Calculated properties

Ta2O5 (110) (Cmmm, orthorhombic), 11.0 Å thick film / PBEsol / calculated Eg 2.34 eV; vs measured: bulk Ta2O5 (phase not stated): band gap = 4.2 eV (300 K)
GeSb2Te4 (R3m) / r²SCAN+rVV10 / calculated Eg 0.26 eV
SnGe2S3 (11-20) (P3m1, trigonal), 5.8 Å thick film / LAK (remark: doubtful: it includes the strain energy of another functional's geometry) / surface energy γ 0.15 J/m²
Cu3FeY6 (P-6, hexagonal) / PBEsol / V/N 22.6 Å³/atom